Relaxed structures from a DFT study of Sc on Ga's site at the perfect basal screw dislocation in GaN (P63mc)

They can include metastable forms and reference structures, such as a clean host or a free molecule. Learned potentials proposed many of the starting structures, and made any amorphous part.

The defect in the dipole's cell (Ga287N288Sc), relaxed in r2SCAN:
576
Lattice="16.6421 -15.5336 1.5917 16.5744 15.5336 -1.592 0 0 12.7345" pbc="T T T"
N 23.267 7.452 -0.698
Ga 10.368 8.074 -0.619
N 12.209 7.446 -0.472
Ga 21.43 8.098 -0.524
N 21.435 10.049 -0.499
Ga 12.215 10.662 -0.479
N 21.435 4.867 -0.426
Ga 12.22 5.497 -0.417
N 17.738 7.458 -0.413
Ga 15.898 8.091 -0.4
N 15.901 10.04 -0.4
Ga 17.739 10.68 -0.398
Ga 21.418 2.91 -0.283
N 15.905 4.865 -0.318
Ga 17.74 5.508 -0.332
N 17.736 12.631 -0.321
Ga 15.897 13.265 -0.293
N 12.204 2.262 -0.186
Ga 15.893 2.915 -0.152
N 17.726 2.275 -0.148
N 15.922 -0.319 0.137
Ga 17.748 0.33 0.116
N 21.466 -0.328 0.199
Ga 12.239 0.317 0.179
N 3.86 2.275 0.21
Ga 29.744 2.91 0.199
N 17.764 -2.905 0.328
Ga 15.927 -2.269 0.3
N 12.245 -2.917 0.388
Ga 21.467 -2.283 0.425
N 10.429 -0.323 0.376
Ga 23.296 0.291 0.373
N 26.015 2.235 0.358
Ga 10.412 -2.267 0.53
Ga 7.609 2.903 0.563
N 7.612 4.852 0.614
Ga 26.049 5.484 0.618
N 10.404 -5.496 0.65
Ga 23.31 -4.864 0.674
N 23.3 -2.914 0.668
Ga 6.7 -4.845 0.933
N 24.215 4.832 0.949
Ga 24.202 8.089 0.873
N 27.019 -5.511 0.956
N 6.69 -2.891 0.962
Ga 24.22 2.878 0.959
Ga 9.444 5.486 0.968
N 9.432 7.437 0.958
Ga 27.033 -2.285 1.085
N 20.502 7.457 1.079
Ga 13.135 8.083 1.128
N 13.14 10.031 1.119
Ga 20.504 10.681 1.11
N 28.865 -2.926 1.216
Ga 4.854 -2.27 1.173
N 9.392 2.248 1.243
N 13.147 4.858 1.199
Ga 20.503 5.507 1.17
N 14.976 7.452 1.192
Ga 18.662 8.094 1.172
N 18.665 10.044 1.184
Ga 14.977 10.674 1.195
N 27.062 -0.34 1.262
Ga 6.644 0.351 1.317
N 18.666 4.871 1.264
Ga 14.982 5.502 1.261
N 14.978 12.623 1.284
Ga 18.659 13.268 1.279
N 4.838 -0.319 1.391
Ga 28.863 0.314 1.432
N 20.477 2.269 1.356
Ga 13.135 2.911 1.396
Ga 18.652 2.92 1.419
N 32.538 -0.319 1.463
Ga 1.149 0.328 1.484
N 14.968 2.27 1.455
N 15.003 -13.264 1.727
N 18.689 -0.317 1.726
Ga 14.997 0.322 1.71
Ga 20.516 0.335 1.739
Ga 18.679 -12.612 1.754
N 13.173 -0.323 1.786
N 28.815 2.261 1.782
Ga 4.794 2.926 1.842
N 18.697 -10.662 1.913
Ga 15.015 -10.032 1.921
N 15.006 -2.91 1.907
Ga 18.693 -2.268 1.909
Ga 26.986 2.904 1.948
N 13.179 -10.676 1.986
Ga 20.534 -10.022 2.001
N 15.008 -8.081 1.993
Ga 18.694 -7.44 2.01
N 18.697 -5.49 2.001
Ga 15.008 -4.859 1.993
N 20.53 -2.904 2.018
Ga 13.169 -2.272 1.953
Ga 9.444 0.319 1.959
N 6.589 2.242 2.026
N 20.533 -8.074 2.099
Ga 13.168 -7.448 2.059
N 13.171 -5.5 2.073
Ga 20.538 -4.857 2.078
N 24.302 -0.33 2.088
N 9.462 -8.095 2.227
N 9.462 -2.904 2.163
N 26.993 4.85 2.172
Ga 6.663 5.488 2.197
Ga 24.237 -7.455 2.31
N 24.245 -5.501 2.286
Ga 9.472 -4.854 2.254
Ga 24.254 -2.274 2.267
N 7.634 -5.491 2.502
Ga 26.084 -4.868 2.532
Ga 7.64 -2.255 2.543
N 23.27 7.438 2.482
N 26.077 -2.919 2.632
N 10.388 4.849 2.6
Ga 23.272 5.48 2.558
Ga 10.366 8.079 2.564
N 23.199 2.229 2.711
N 12.207 7.448 2.712
Ga 21.433 8.089 2.656
N 21.437 10.043 2.683
Ga 12.211 10.666 2.704
N 3.922 -2.901 2.765
Ga 29.782 -2.275 2.834
N 7.687 -0.311 2.756
Ga 26.062 0.313 2.847
Ga 10.377 2.906 2.833
N 21.429 4.873 2.761
Ga 12.219 5.498 2.767
N 17.738 7.457 2.77
Ga 15.898 8.091 2.783
N 15.901 10.04 2.785
Ga 17.739 10.68 2.786
Ga 21.406 2.921 2.912
N 15.905 4.864 2.866
Ga 17.74 5.508 2.85
N 17.736 12.63 2.862
Ga 15.897 13.265 2.891
N 29.791 -0.326 3.007
Ga 3.902 0.34 3.032
N 12.203 2.262 2.997
N 17.725 2.274 3.033
Ga 15.893 2.915 3.031
N 2.078 -0.315 3.05
Ga 31.613 0.322 3.075
N 17.758 -13.259 3.324
Ga 15.926 -12.619 3.334
N 15.928 -0.318 3.316
Ga 17.757 0.328 3.291
N 21.446 -0.322 3.389
Ga 12.238 0.317 3.362
N 3.86 2.275 3.394
Ga 29.745 2.911 3.383
N 15.938 -10.669 3.499
Ga 17.773 -10.026 3.511
N 17.767 -2.904 3.508
Ga 15.929 -2.268 3.481
Ga 23.252 0.347 3.509
N 26.005 2.245 3.537
N 21.463 -10.658 3.595
Ga 12.251 -10.035 3.6
N 17.771 -8.076 3.595
Ga 15.931 -7.443 3.584
N 15.933 -5.493 3.586
Ga 17.772 -4.854 3.584
N 12.244 -2.919 3.571
Ga 21.462 -2.273 3.611
N 10.428 -0.324 3.559
N 12.239 -8.085 3.657
Ga 21.465 -7.443 3.706
N 21.469 -5.491 3.686
Ga 12.243 -4.866 3.669
Ga 10.412 -2.267 3.713
Ga 7.609 2.904 3.747
Ga 10.398 -7.451 3.805
N 10.403 -5.499 3.831
N 23.297 -2.899 3.842
N 7.613 4.853 3.798
Ga 26.052 5.492 3.803
N 23.302 -8.092 3.88
Ga 23.309 -4.853 3.855
N 27.014 -5.504 4.138
Ga 6.7 -4.846 4.115
N 6.69 -2.892 4.145
N 24.22 4.853 4.14
N 9.431 7.441 4.142
Ga 24.202 8.088 4.052
Ga 24.217 2.904 4.176
Ga 9.443 5.489 4.151
Ga 27.021 -2.272 4.264
N 20.5 7.461 4.263
Ga 13.134 8.086 4.311
N 13.138 10.034 4.301
Ga 20.505 10.681 4.291
N 28.855 -2.92 4.398
Ga 4.854 -2.269 4.356
N 27.036 -0.327 4.429
N 9.392 2.248 4.427
N 13.146 4.859 4.382
N 18.663 4.873 4.448
Ga 14.981 5.503 4.444
Ga 20.499 5.512 4.354
N 14.975 7.453 4.375
Ga 18.661 8.095 4.354
N 18.665 10.046 4.368
Ga 14.975 10.675 4.378
Ga 6.644 0.351 4.501
N 20.466 2.274 4.546
N 14.974 12.624 4.467
Ga 18.659 13.268 4.461
N 4.838 -0.319 4.574
N 32.539 -0.319 4.648
Ga 28.848 0.316 4.61
N 14.967 2.27 4.637
Ga 13.134 2.912 4.579
Ga 18.644 2.922 4.604
Ga 1.15 0.329 4.668
N 15.004 -13.263 4.911
Ga 18.679 -12.612 4.938
N 18.682 -0.316 4.909
Ga 14.996 0.322 4.889
Ga 20.505 0.339 4.928
N 13.173 -0.323 4.968
N 28.812 2.263 4.964
Ga 4.794 2.927 5.025
N 18.697 -10.662 5.097
Ga 15.015 -10.031 5.104
N 15.006 -2.91 5.088
Ga 13.169 -2.272 5.135
Ga 18.69 -2.267 5.093
Ga 9.445 0.32 5.142
Ga 26.984 2.908 5.129
N 13.18 -10.674 5.168
Ga 20.534 -10.021 5.185
N 15.008 -8.081 5.176
Ga 13.168 -7.447 5.241
Ga 18.694 -7.439 5.194
N 18.697 -5.489 5.184
Ga 15.008 -4.859 5.176
N 20.528 -2.902 5.201
N 24.286 -0.311 5.241
N 6.59 2.243 5.21
N 20.533 -8.073 5.283
N 13.171 -5.499 5.256
Ga 20.538 -4.854 5.261
N 9.463 -2.904 5.346
N 9.465 -8.089 5.411
Ga 9.472 -4.855 5.436
Ga 24.246 -2.254 5.444
N 26.996 4.854 5.355
Ga 6.663 5.49 5.38
Ga 24.236 -7.449 5.494
N 24.242 -5.494 5.469
N 7.634 -5.491 5.683
Ga 26.08 -4.858 5.715
Ga 7.64 -2.255 5.726
Ga 23.268 5.503 5.738
N 23.267 7.455 5.664
Ga 10.365 8.084 5.747
N 26.069 -2.908 5.813
N 10.388 4.85 5.783
Ga 21.43 8.098 5.839
N 3.922 -2.901 5.947
N 7.687 -0.311 5.94
N 23.194 2.245 5.899
N 21.428 4.882 5.945
N 12.206 7.45 5.895
N 21.435 10.049 5.867
Ga 12.209 10.669 5.887
Ga 29.778 -2.273 6.016
Ga 26.042 0.322 6.024
Ga 10.377 2.907 6.017
N 15.902 4.865 6.049
Ga 12.219 5.499 5.95
Ga 17.737 5.51 6.034
N 17.737 7.459 5.953
Ga 15.897 8.092 5.966
N 15.901 10.041 5.967
Ga 17.739 10.681 5.968
N 17.735 12.632 6.045
Ga 21.4 2.929 6.096
Ga 15.897 13.266 6.073
N 2.079 -0.315 6.233
N 29.784 -0.324 6.185
Ga 3.902 0.34 6.216
N 12.204 2.262 6.181
N 17.718 2.275 6.217
Ga 15.889 2.916 6.215
Ga 31.609 0.322 6.255
N 17.758 -13.259 6.508
Ga 15.926 -12.618 6.518
N 15.919 -0.319 6.498
Ga 12.239 0.317 6.545
Ga 17.745 0.328 6.47
N 21.439 -0.316 6.57
N 3.86 2.275 6.577
Ga 29.743 2.912 6.564
N 15.938 -10.669 6.683
Ga 17.773 -10.025 6.694
N 17.764 -2.905 6.69
Ga 15.927 -2.268 6.664
N 10.429 -0.323 6.742
Ga 23.245 0.362 6.685
N 25.994 2.257 6.716
N 21.463 -10.656 6.778
Ga 12.253 -10.033 6.783
N 12.24 -8.082 6.84
N 17.77 -8.076 6.778
Ga 15.93 -7.443 6.767
N 15.932 -5.493 6.769
Ga 17.771 -4.855 6.766
N 12.245 -2.917 6.754
Ga 21.459 -2.267 6.794
Ga 21.466 -7.442 6.889
N 21.471 -5.491 6.868
Ga 12.244 -4.863 6.853
Ga 10.413 -2.267 6.896
Ga 7.609 2.904 6.931
Ga 10.401 -7.445 6.987
N 10.404 -5.494 7.014
Ga 23.308 -4.844 7.038
N 23.295 -2.889 7.024
N 7.612 4.852 6.981
Ga 26.056 5.505 6.983
N 23.302 -8.09 7.063
Ga 24.203 8.093 7.236
N 27.011 -5.498 7.319
Ga 6.701 -4.845 7.298
N 6.691 -2.891 7.328
N 24.224 4.891 7.313
Ga 9.443 5.489 7.334
N 9.429 7.442 7.323
Ga 27.016 -2.269 7.445
Ga 24.205 2.948 7.35
N 20.498 7.47 7.446
Ga 4.854 -2.269 7.54
Ga 20.494 5.523 7.534
Ga 13.135 8.086 7.494
Ga 18.659 8.099 7.538
N 13.139 10.034 7.482
Ga 20.504 10.683 7.476
N 28.851 -2.917 7.58
N 27.036 -0.322 7.602
N 9.392 2.248 7.61
N 13.146 4.859 7.565
N 18.66 4.875 7.63
Ga 14.981 5.503 7.628
N 14.975 7.453 7.558
N 18.663 10.048 7.551
Ga 14.976 10.675 7.561
N 14.977 12.624 7.649
Ga 18.658 13.269 7.645
Ga 6.645 0.351 7.684
N 20.459 2.276 7.727
N 4.838 -0.319 7.758
N 32.539 -0.318 7.828
Ga 28.85 0.317 7.79
N 14.967 2.271 7.823
Ga 13.134 2.912 7.763
Ga 18.64 2.923 7.786
Ga 1.15 0.329 7.85
N 15.002 -13.263 8.094
Ga 18.68 -12.611 8.121
N 18.661 -0.317 8.084
Ga 14.996 0.322 8.074
Ga 20.485 0.336 8.106
N 28.81 2.263 8.147
N 13.173 -0.323 8.153
Ga 4.794 2.927 8.209
N 18.697 -10.661 8.28
Ga 15.015 -10.031 8.288
N 15.007 -2.909 8.272
Ga 13.17 -2.271 8.32
Ga 18.687 -2.267 8.274
Ga 9.445 0.319 8.326
Ga 26.982 2.908 8.303
N 13.18 -10.674 8.352
Ga 20.534 -10.02 8.368
N 15.008 -8.081 8.359
Ga 13.168 -7.446 8.425
Ga 18.693 -7.44 8.377
N 13.171 -5.498 8.44
N 18.694 -5.492 8.368
Ga 15.008 -4.859 8.359
Ga 20.535 -4.86 8.441
N 20.522 -2.913 8.376
N 24.273 -0.293 8.424
N 6.59 2.243 8.394
N 20.534 -8.072 8.466
N 9.463 -2.903 8.53
N 26.993 4.854 8.537
N 9.468 -8.078 8.594
Ga 9.473 -4.852 8.619
Ga 24.237 -2.236 8.629
Ga 6.663 5.49 8.563
Ga 24.235 -7.445 8.677
N 24.24 -5.489 8.652
N 23.267 7.461 8.85
N 7.635 -5.486 8.868
Ga 26.078 -4.852 8.898
Ga 7.64 -2.255 8.91
Ga 23.266 5.511 8.917
Ga 10.367 8.079 8.927
N 26.065 -2.9 8.998
N 23.218 2.351 9.021
N 10.388 4.85 8.966
Ga 21.429 8.099 9.025
N 3.922 -2.899 9.131
N 7.688 -0.311 9.124
N 21.422 4.903 9.126
Ga 12.22 5.498 9.134
N 12.208 7.448 9.078
N 17.738 7.46 9.138
N 21.434 10.05 9.051
Ga 12.213 10.667 9.069
Ga 29.781 -2.272 9.197
Ga 26.062 0.308 9.201
Ga 10.377 2.907 9.2
N 15.904 4.865 9.233
Ga 17.739 5.51 9.218
Ga 15.897 8.092 9.15
N 15.9 10.041 9.151
Ga 17.738 10.682 9.153
N 17.735 12.632 9.229
Ga 21.404 2.956 9.255
Ga 15.896 13.266 9.257
N 2.078 -0.315 9.416
N 29.79 -0.323 9.363
Ga 3.902 0.34 9.399
Ga 31.612 0.322 9.437
N 12.204 2.262 9.365
N 17.722 2.274 9.404
Ga 15.891 2.915 9.4
N 17.757 -13.259 9.691
Ga 15.926 -12.618 9.7
N 15.921 -0.319 9.685
N 21.369 -0.343 9.731
Ga 12.239 0.317 9.73
Ga 17.748 0.327 9.657
Ga 29.742 2.912 9.748
Ga 15.927 -2.268 9.849
N 3.86 2.275 9.76
N 15.937 -10.669 9.866
Ga 17.773 -10.026 9.878
N 12.246 -2.916 9.938
N 17.766 -2.904 9.875
N 10.429 -0.323 9.927
N 26.002 2.248 9.903
N 21.463 -10.657 9.961
Ga 12.253 -10.033 9.966
N 12.24 -8.083 10.024
N 17.77 -8.077 9.962
Ga 15.93 -7.443 9.951
N 15.932 -5.493 9.954
Ga 12.245 -4.862 10.037
Ga 17.771 -4.855 9.95
Ga 21.442 -2.276 9.971
Sc 23.256 0.44 10.033
Ga 21.466 -7.441 10.073
N 21.47 -5.487 10.053
Ga 10.413 -2.267 10.081
Ga 7.609 2.903 10.114
N 23.302 -8.091 10.245
Ga 10.403 -7.44 10.171
N 10.405 -5.491 10.199
Ga 23.308 -4.838 10.222
N 23.295 -2.876 10.218
N 7.612 4.853 10.165
Ga 26.068 5.511 10.168
Ga 24.202 8.092 10.423
N 27.016 -5.505 10.496
Ga 6.7 -4.845 10.483
N 6.69 -2.891 10.512
Ga 24.249 2.991 10.49
N 24.227 4.906 10.506
Ga 9.443 5.489 10.518
N 9.432 7.441 10.507
Ga 27.027 -2.272 10.63
N 20.5 7.467 10.634
Ga 4.854 -2.269 10.724
N 13.147 4.858 10.749
Ga 20.499 5.519 10.725
N 14.976 7.452 10.742
Ga 13.135 8.084 10.677
Ga 18.66 8.097 10.723
N 13.14 10.032 10.666
N 18.663 10.047 10.735
Ga 14.976 10.674 10.745
Ga 20.503 10.683 10.66
N 28.861 -2.921 10.762
N 27.055 -0.326 10.783
N 9.392 2.248 10.794
N 18.665 4.872 10.816
Ga 14.982 5.502 10.812
N 14.978 12.624 10.833
Ga 18.658 13.268 10.829
N 4.838 -0.318 10.942
Ga 6.644 0.351 10.868
N 20.476 2.27 10.902
Ga 13.135 2.911 10.947
N 32.538 -0.318 11.012
Ga 1.149 0.329 11.034
Ga 28.86 0.316 10.972
N 14.968 2.27 11.008
Ga 18.649 2.921 10.969
N 15.002 -13.263 11.277
Ga 18.679 -12.612 11.305
N 13.173 -0.323 11.337
N 18.664 -0.319 11.285
Ga 14.997 0.322 11.26
Ga 20.479 0.328 11.29
N 28.815 2.261 11.331
Ga 4.794 2.926 11.392
N 13.179 -10.674 11.535
N 18.697 -10.662 11.464
Ga 15.014 -10.031 11.472
N 15.008 -8.081 11.543
Ga 15.008 -4.859 11.544
N 15.007 -2.91 11.457
Ga 13.17 -2.271 11.504
Ga 18.686 -2.271 11.462
Ga 9.445 0.319 11.51
Ga 26.986 2.896 11.501
Ga 20.534 -10.021 11.551
N 20.533 -8.073 11.649
Ga 13.168 -7.448 11.61
Ga 18.693 -7.44 11.561
N 13.17 -5.499 11.624
N 18.695 -5.49 11.552
Ga 20.536 -4.858 11.629
N 20.523 -2.907 11.572
N 6.589 2.243 11.577
N 9.463 -2.904 11.714
N 24.402 -0.384 11.736
N 26.993 4.846 11.721
Ga 6.663 5.488 11.747
N 9.469 -8.077 11.777
N 24.245 -5.494 11.832
Ga 9.473 -4.853 11.805
Ga 24.282 -2.296 11.842
Ga 24.236 -7.45 11.858
N 7.634 -5.488 12.053
Ga 26.093 -4.877 12.083
Ga 7.64 -2.255 12.094
N 10.388 4.849 12.15
Ga 23.268 5.502 12.117
N 26.103 -2.938 12.185
N 23.209 2.183 12.204
N 3.922 -2.899 12.315
N 7.687 -0.311 12.307
Ga 29.782 -2.275 12.382
Ga 26.097 0.285 12.421
Ga 10.377 2.906 12.384
N 2.078 -0.315 12.6
N 29.789 -0.325 12.552
Ga 3.902 0.34 12.583
Ga 31.612 0.321 12.623
N 17.757 -13.259 12.874
Ga 15.926 -12.619 12.884
N 15.937 -10.669 13.05
N 21.463 -10.657 13.145
Ga 17.773 -10.026 13.062
N 17.771 -8.076 13.146
Ga 15.93 -7.443 13.135
N 15.932 -5.494 13.138
Ga 17.771 -4.855 13.135
Ga 12.253 -10.037 13.152
N 12.239 -8.085 13.209
N 21.468 -5.494 13.237
Ga 12.244 -4.864 13.221
Ga 21.464 -7.446 13.257
N 23.302 -8.092 13.429
Ga 10.4 -7.446 13.36
